First-principles data

Q: What does DFT-HSE06 give for the V(O) defect in rhombohedral perovskite lanthanum aluminium oxide (most favourable atomic arrangement for each defect charge) (remark: rough, as the host's stress is far from linear; it may have changed its form; not checked against measurements)?
A: The formation energy at -2% (001) biaxial strain relative to the unstrained crystal, charge state +2, Fermi level at the valence band maximum is 48 meV.